Simulation summary

According to DFT-HSE06, a lithium substitutional on gallium (LiGa) in wurtzite GaN (remark: this charge state isn't settled) has a nearest-neighbour Li–N distance, charge state 0 of 1.97 Å, an off-center distance of the Li dopant, charge state 0 of 0.06 Å, a nearest-neighbour Li–N distance, charge state -1 of 1.97 Å, an off-center distance of the Li dopant, charge state -1 of 0.17 Å, a nearest-neighbour Li–N distance, charge state -2 of 2.00 Å and an off-center distance of the Li dopant, charge state -2 of 0.01 Å.